DFT results

HSE06 gives Mg2Al2S5 (P-3m1, #164) an E_f of -1.38 eV per atom.
r2SCAN+rVV10 gives lithium orthovanadate (I-42m, #121) an E_f of -2.56 eV per atom.
r2SCAN+D4 predicts that Si3SbAs2 (C2/m) has an E_f of -0.03 eV per atom.
r2SCAN gives BaSc2OsGe (P4/nmm, #129) an E_f of -0.69 eV per atom.
r2SCAN predicts that Sc3TaFe8 (P-4m2) has an E_f of -0.16 eV per atom.
r2SCAN+rVV10 predicts that NaCa3MnMo3O16 (P-4) has an E_f of -2.45 eV per atom.
r2SCAN gives magnesium metasilicate (P-1, #2) an E_f of -2.96 eV per atom. Measurements on Mg2Si2O6 (enstatite, Pbca) find a formation enthalpy of -3089.4 kJ/mol (298 K).
r2SCAN predicts that beta-Ge3N4 (P63/m) has an E_f of -0.16 eV per atom. Experiment gives Ge3N4 (phase not stated) a formation enthalpy of -67 kJ/mol (298 K).
r2SCAN+rVV10 predicts that CrTe3O12 (P21) has an E_f of -1.18 eV per atom.
PBEsol gives NbW2B (Cmcm, #63) an E_f of -0.41 eV per atom.
r2SCAN+rVV10 gives Bi2Mg3O6(OH)4 (Cm) an E_f of -1.63 eV per atom.
r2SCAN+U+rVV10 predicts that TlFe(CO3)(SeO3) (R-3, #148) has an E_f of -1.28 eV per atom.
r2SCAN predicts that Ho2Zn6Si3 (P-62m, #189) has an E_f of -0.41 eV per atom.
r2SCAN predicts that MgFe6Ge6 (P6/mmm, #191) has an E_f of -0.07 eV per atom.
r2SCAN predicts that ScHf6TiN10 (P-1, #2) has an E_f of -1.84 eV per atom.
r2SCAN+rVV10 predicts that Cs6Pb5InBr18 (P1, #1) has an E_f of -1.45 eV per atom.
r2SCAN gives W2NiPt3 (Pma2, #28) an E_f of -0.27 eV per atom.
r2SCAN+rVV10 predicts that ThCo (P63/mmc) has an E_f of -0.13 eV per atom.
r2SCAN gives ScRu4P2 (P42/mnm) an E_f of -0.69 eV per atom.
r2SCAN gives Ta2W2As (P4/nmm, #129) an E_f of -0.24 eV per atom.
r2SCAN gives Ti2Mo2Au6N3 (R-3m) an E_f of -0.64 eV per atom.
r2SCAN+rVV10 predicts that Zr2As (P4/nmm) has an E_f of -1.01 eV per atom.
r2SCAN gives Pd5AgSn2 (Pbam) an E_f of -0.42 eV per atom.
r2SCAN+rVV10 gives Al3AsTe3 (C2221) an E_f of -0.53 eV per atom.
PBEsol gives RaAcS2 (R-3m, #166) an E_f of -2.02 eV per atom.
r2SCAN gives BaIrAl2 (Cmcm, #63) an E_f of -0.69 eV per atom.
PBEsol gives Pb3UO6 (C2/c, #15) an E_f of -1.92 eV per atom.
r2SCAN gives SrCa2Ni3Ir3 (P2, #3) an E_f of -0.34 eV per atom.
r2SCAN+rVV10 gives IrPSe (P213) an E_f of -0.75 eV per atom.
r2SCAN+rVV10 predicts that Gd4IrTe3 (R-3m, #166) has an E_f of -1.38 eV per atom.
r2SCAN predicts that calcium metatantalate (Pmc2_1, #26) has an E_f of -3.26 eV per atom.
r2SCAN predicts that Os2GeSi2 (Pbcn, #60) has an E_f of -0.28 eV per atom.